formula & space group & system & theory & remark & result \\
\hline
ordered GaP₀.₅As₀.₅ & P-4m2 & - & r2SCAN & - & elastic constant C33 129.0 GPa; elastic constant C44 66.05 GPa; Poisson's ratio (Hill average) 0.230; Vickers hardness (empirical estimate) 7.938 GPa; longitudinal speed of sound in a polycrystal 5.623 km/s; transverse speed of sound in a polycrystal 3.328 km/s \\
PtInAl & F-43m & +2.4% biaxial strain in the (001) plane & PBEsol & without LO-TO splitting & highest zone-center phonon 237 cm-1 \\
ordered SnS₀.₅Se₀.₅ & R-3m & lattice parameters set to Pb₂SSe values & PBEsol & - & elastic constant C44 37.90 GPa; Poisson's ratio (Hill average) 0.220; longitudinal speed of sound in a polycrystal 3.834 km/s; transverse speed of sound in a polycrystal 2.298 km/s; elastic Debye temperature 252.2 K \\
ordered Mg₀.₃₇₅Zn₀.₆₂₅O & P3m1 & P3m1 configuration, 38% heteroatomic pairs & rSCAN & doubtful: it includes the strain energy of another functional's geometry & formation energy -2.2 eV/atom \\